We ran r2SCAN on As4Ga3In5P4 (space group Cm, #8) and found that its calculated smallest direct gap is 0.666 eV.